Simulation summary

| Crystal | Space group | System | Theory | Remark | Result |
|---|---|---|---|---|---|
| hexagonal Fe3SeS2 | P-62m | double counting: fixed, bands: pbesol, kelvin: 600 | PBEsol+DMFT at 600 K with a fixed double counting | - | magnetic-ion PDOS normalized to the total DOS at the poorer DMFT gap edge (0 when the gap is absent or determined by a wide band) 0.00 %; average long-lived magnetic moment of the Fe atoms from DMFT 2.48 μB |
| monoclinic ordered Be2GaGe1.5Si0.5N5 | C2 | (041) slab | r2SCAN | may be polar | E_surf 2.54 J m-2 |
| monoclinic ordered Ba0.5Ca0.5SnSb2 | P2_1/m | - | r2SCAN | - | volume 34.2 A^3/atom |
| tetragonal Mn5Fe2S8 | I4/mmm | - | r2SCAN | the magnetic order is undecided | magnetization M 0.87 μB/atom |
| MnScTiO5 | P212121 | - | r2SCAN+U | - | calculated density 4.34 g/cc; energy above the convex hull of competing phases 10 meV atom⁻¹ |
| tetragonal Fe4Ni2Pt | P4/mmm | - | r2SCAN | - | calculated density 10.47 g/cc; energy above the convex hull of competing phases 20 meV atom⁻¹; cohesion energy 4.96 eV atom⁻¹; DOS at the Fermi level 0.60 per eV per atom |
| cubic Ca3MgSe4 | Pm-3m | - | r2SCAN+rVV10 | - | magnetization M 0.00 μB/atom |
| BaLaMnF7 | P-1 | - | r2SCAN+U | - | calculated smallest direct band-gap energy Eg,dir 4.55 eV |
| LiYTeS | R3m | - | r2SCAN+rVV10 | - | volume 24.1 A^3/atom |
| Sr2Mg3O5 | C2/m | - | r2SCAN | - | volume 12.8 A^3/atom |
| CaMo | P21/m | - | r2SCAN | - | heat of formation 0.07 eV atom⁻¹ |
| trigonal ZrTi2Fe2Rh3Sn3 | P3m1 | - | r2SCAN | - | compression modulus 154 GPa |
| Sr5GeAs2 | P-1 | - | HSE06 | - | heat of formation -0.99 eV atom⁻¹ |
| tetragonal BaIrGa | P4/nmm | - | r2SCAN+rVV10 | - | calculated density 8.46 g/cc; energy above the convex hull of competing phases 1 meV atom⁻¹; cohesion energy 4.82 eV atom⁻¹; DOS at the Fermi level 0.09 per eV per atom |
| FeScSb2O6 | P21/c | - | r2SCAN+U+rVV10 | - | calculated density 5.25 g/cc; energy above the convex hull of competing phases 34 meV atom⁻¹ |
| Ba2MnAlN3 | P63mc | - | r2SCAN | - | calculated density 4.65 g/cc; energy above the convex hull of competing phases 230 meV atom⁻¹; cohesion energy 4.39 eV atom⁻¹; DOS at the Fermi level 0.27 per eV per atom |
| orthorhombic CuFeVSe4 | Imma | - | r2SCAN+rVV10 | - | site magnetic moment (max.) 2.65 μB; saturation magnetic polarisation Js 0.35 T; abs((N_↑ − N_↓)/(N_↑ + N_↓)) at EF 78 %; ferromagnetic stabilization energy relative to the lowest competing magnetic order 10 meV per magnetic atom |
| orthorhombic Ba2TaO5 | Immm | - | r2SCAN | - | volume 20.2 A^3/atom |
| VBN2 | P63mc | - | HSE06 | - | calculated VBM–CBM gap 1.44 eV |
| Mn3Pd | P-4m2 | - | r2SCAN | - | site magnetic moment (max.) 3.97 μB; saturation magnetic polarisation Js 0.00 T; abs((N_↑ − N_↓)/(N_↑ + N_↓)) at EF 0.00 %; ferromagnetic stabilization energy relative to the lowest competing magnetic order -214.3 meV per magnetic atom |
| Co3NiPt5 | Cmcm | - | r2SCAN | - | compression modulus 228 GPa |
| ScIn3O6 | R3 | - | r2SCAN | - | volume 12.5 A^3/atom |
| tetragonal Mn2Pd | I4/mmm | - | r2SCAN | - | site magnetic moment (max.) 3.97 μB; saturation magnetic polarisation Js 0.00 T; abs((N_↑ − N_↓)/(N_↑ + N_↓)) at EF 0.00 %; ferromagnetic stabilization energy relative to the lowest competing magnetic order -269 meV per magnetic atom |
| orthorhombic MnGeS3 | C222_1 | - | r2SCAN | - | site magnetic moment (max.) 4.13 μB; saturation magnetic polarisation Js 0.00 T; ferromagnetic stabilization energy relative to the lowest competing magnetic order -96 meV per magnetic atom |